Simulation summary

Q: What does r²SCAN ΔSCF on r²SCAN+rVV10 geometries give for a Cl atom (no bond to the surface; accepting an H bond from N, accepting 2 H bonds from O) of reacted SiCl4 (split into Cl3Si (on O) and Cl (with no bond to the surface)) on AlN(10$\bar{1}$0) with one OH on each surface Al atom and one H on each surface N atom (adsorption density 1.08 nm⁻²) (remark: not checked against measurements; the surface is metastable, as it has a lower form; other products may be lower)?
A: The core-level Cl 2p3/2 binding-energy shift (relative to Cl bonded to Si in gaseous SiCl4) is -4.45 eV, the initial-state part of the Cl 2p3/2 shift (relative to Cl bonded to Si in gaseous SiCl4) is -3.04 eV and the final-state (screening) part of the Cl 2p3/2 shift (relative to Cl bonded to Si in gaseous SiCl4) is -1.41 eV.